DFT results

Q: What does HSE12s give for an In3 P1 Sb2(010) slab (#8) (20.1 Å thick)?
A: The calculated band gap is 0.80 eV.

Task: estimate the HSE06 result for an Ag2 Cu3 Pt1(11$\bar{2}$0) slab (#160) (4.1 Å thick).
Answer: calculated band gap 0.00 eV

Q: What does HSE06 give for a K1 Na1 O2 Zn1(110) slab (#15) (9.7 Å thick)?
A: The calculated band gap is 2.69 eV.

Task: estimate the r²SCAN result for the (110) surface of Hf4VN4 (I4/m) (4.9 Å film).
Answer: calculated band gap 0.00 eV

Task: estimate the r²SCAN result for Br6 Cs2 Tc1 (#225).
Answer: calculated band gap 0.00 eV

Q: What does HSE06 give for the (10-10) surface of YCuZn (P-62m) (6.1 Å film)?
A: The calculated band gap is 0.00 eV.

Task: estimate the PBE0 result for Al3 Ga1 Se3 Te1 (#8).
Answer: calculated band gap 2.29 eV

Q: What does HISS give for the (010) surface of SrZnSn2 (P21/m) (6.8 Å film)?
A: The calculated band gap is 0.00 eV.